crystal	system	functional	mean distance between bonded iron and carbon atoms [Å]	shortest intermolecular O···H distance [Å]	shortest intermolecular C···H distance [Å]	smallest intermolecular C–C separation [Å]	shortest intermolecular Fe···C distance [Å]
solid Fe(C4H6)(CO)3 (C4H6 has SMILES C=CC=C)	molecular crystal, space group P212121	rev-vdW-DF2	1.951	2.40	2.87	3.51	4.25